{"formula": "cubic Ir₄Al₃Sc", "sg": "Im3̄m", "xc": "TPSS", "remark": "doubtful: it includes the strain energy of another functional's geometry", "energy of formation [eV/atom]": -0.96}
{"formula": "hexagonal Al₃Cu₃Rh₂", "sg": "P6̄2m", "xc": "r²SCAN", "density of states within about 0.2 eV of the Fermi level [states/eV per atom]": 0.277}
{"formula": "cubic NiAu", "sg": "Pm3̄m", "xc": "r²SCAN", "energy of formation [eV/atom]": 0.15}
{"formula": "RuAl5", "sg": "P-3m1", "xc": "SCAN", "density of states within about 0.2 eV of the Fermi level [states/eV per atom]": 0.416}
{"formula": "tetragonal Cu₅Ag", "sg": "P4/mmm", "xc": "EAM (force field)", "shear modulus (Hill average) [GPa]": 28.56, "Young's modulus (Hill average) [GPa]": 78.79, "elastic constant C11 [GPa]": 139.9, "elastic constant C12 [GPa]": 69.49, "elastic constant C13 [GPa]": 113.8, "elastic constant C33 [GPa]": 164.6}
{"formula": "trigonal Zn₃CdS₂Se₂", "sg": "P3m1", "xc": "Stillinger-Weber (force field)", "remark": "without LO-TO splitting", "top optical phonon [cm-1]": 448}
{"formula": "Sc3HfAl8", "sg": "P3m1", "xc": "GGA-PBEsol", "density of states within about 0.4 eV of the Fermi level [states/eV per atom]": 0.543, "shear modulus (Hill average) [GPa]": 76.09, "Young's modulus (Hill average) [GPa]": 181.9, "elastic constant C11 [GPa]": 212.2, "elastic constant C12 [GPa]": 44.78, "elastic constant C13 [GPa]": 48.83}
{"formula": "1T-TiS2", "sg": "P-3m1", "case": "+1% uniaxial strain along [11-20]", "xc": "rVV10", "lowest optical phonon at the zone centre (negative if imaginary) [cm⁻¹]": 98.33}
{"formula": "monoclinic PoSe₂", "sg": "C2/m", "xc": "HSE06+D3", "volume [Å³/atom]": 29.6}
{"formula": "orthorhombic PtRb₂P₂", "sg": "Cmcm", "xc": "GGA-PBEsol", "volume [Å³/atom]": 28.2}
{"formula": "tetragonal AlMn₃Cr₂", "sg": "P4/mmm", "xc": "MS-B86bl", "energy of formation [eV/atom]": -0.05}
{"formula": "orthorhombic Zn₃CdSe₃Te", "sg": "Pmm2", "case": "+2.4% uniaxial strain along [010]", "xc": "PET-OMat-S (machine-learned potential)", "lowest optical phonon at the zone centre (negative if imaginary) [cm⁻¹]": 46.13}
{"formula": "BaSr2NiSi2O8", "sg": "P-3m1", "xc": "PBEsol+DMFT", "largest lasting moment of a d shell in the paramagnet [μB]": 1.888, "largest instantaneous moment of a d shell [μB]": 1.918}
{"formula": "trigonal Zn₃HgMg₂Se₆", "sg": "P3m1", "xc": "GGA-PBEsol", "lowest optical phonon at the zone centre (negative if imaginary) [cm⁻¹]": 20.31}
{"formula": "trigonal Al₃GaN₃P", "sg": "P3m1", "xc": "RPA@r²SCAN", "energy of formation [eV/atom]": -0.93}
{"formula": "ZnInGaHfN4", "sg": "Pm", "xc": "GGA-PBEsol", "remark": "doubtful", "hole mass (harmonic mean over directions) [m_e]": 0.298}
{"formula": "Mg2Pd3Sb", "sg": "P-3m1", "xc": "PET-OMat-S (machine-learned potential)", "elastic constant C44 [GPa]": 26.05, "Poisson's ratio (Hill average)": 0.366, "longitudinal speed of sound in a polycrystal [km/s]": 4.210, "transverse speed of sound in a polycrystal [km/s]": 1.932, "elastic Debye temperature [K]": 252.0}
{"formula": "trigonal Hf₂YN₃", "sg": "P3̄m1", "xc": "GGA-PBEsol", "bulk modulus [GPa]": 243}
{"formula": "orthorhombic AlBNP", "sg": "Pmm2", "case": "-1% biaxial strain in the (010) plane", "xc": "r²SCAN-L", "density of states within about 0.2 eV of the Fermi level [states/eV per atom]": 0.153, "mean Fermi velocity [10⁵ m/s]": 8.686, "energy relative to the unstrained cell [meV/atom]": 1.658, "mean in-plane stress, positive in tension [GPa]": -2.389}
{"formula": "YSb", "sg": "P63/mmc", "xc": "BLYP", "remark": "doubtful: it relaxed to a cell whose proportions differ from the given one's by over 8%", "density of states within about 0.2 eV of the Fermi level [states/eV per atom]": 0.399, "mean Fermi velocity [10⁵ m/s]": 3.503}
{"formula": "3R-InCuO₂", "case": "+1% uniaxial strain along [0001]", "xc": "r²SCAN", "energy relative to the unstrained cell [meV/atom]": 1.083, "uniaxial stress, positive in tension [GPa]": 2.527}
{"formula": "rhombohedral ZnHgSSe", "sg": "R3m", "case": "-0.5% biaxial strain in the (0001) plane", "xc": "PET-OMAD-S (machine-learned potential)", "remark": "without LO-TO splitting", "top optical phonon [cm-1]": 294}
{"formula": "K2CdBr2Cl2", "sg": "C2/m", "xc": "LDA", "lowest optical phonon at the zone centre (negative if imaginary) [cm⁻¹]": 58.38}
{"formula": "Hf2Mn3Ga", "sg": "R-3m", "case": "-0.5% biaxial strain in the (0001) plane", "xc": "r²SCAN", "strain normal to the (0001) plane [%]": 0.400}
{"formula": "Li2PbSSe2", "sg": "Cmc21", "xc": "r²SCAN", "lowest optical phonon at the zone centre (negative if imaginary) [cm⁻¹]": 38.87}
{"formula": "MgAgGaSe3", "sg": "Cm", "xc": "r²SCAN", "remark": "doubtful", "mean lattice thermal conductivity at 300 K [W/(m K)]": 2.114, "mean lattice thermal conductivity at 300 K with a single isotope of each element [W/(m K)]": 2.133}
{"formula": "tetragonal Mo₂AgLaO₈", "sg": "I4̄", "case": "at 15 GPa", "xc": "r²SCAN", "lowest optical phonon at the zone centre (negative if imaginary) [cm⁻¹]": 76.01, "mean electronic relative permittivity": 5.311, "long-wavelength refractive index (mean over directions)": 2.305, "birefringence (extraordinary less ordinary index)": -0.064}
{"formula": "rhombohedral Ni₃IrLu₂", "sg": "R3̄m", "xc": "GGA-PBEsol", "remark": "without LO-TO splitting", "top optical phonon [cm-1]": 294}
{"formula": "tetragonal PtMg", "sg": "P4/mmm", "xc": "HSE", "density of states within about 0.2 eV of the Fermi level [states/eV per atom]": 0.175}
{"formula": "trigonal Zn₃Cd₃S₂Se₄", "sg": "P3m1", "case": "+1.6% uniaxial strain along [1-100]", "xc": "r²SCAN", "lowest optical phonon at the zone centre (negative if imaginary) [cm⁻¹]": 24.33}
{"formula": "monoclinic InFeAg₂O₄", "sg": "C2/m", "xc": "HSE", "volume [Å³/atom]": 13.6}
{"formula": "cubic B₄AsP₃", "sg": "P4̄3m", "xc": "GFN1-xTB (tight binding)", "hole mass (harmonic mean over directions) [m_e]": 0.224, "shear modulus (Hill average) [GPa]": 132.9, "Young's modulus (Hill average) [GPa]": 311.8, "highest zone-centre vibration of the computed cell [cm⁻¹]": 761.1, "energy of mixing from BP and BAs in the F-43m structure [meV/atom]": 16.44, "Poisson's ratio (Hill average)": 0.173}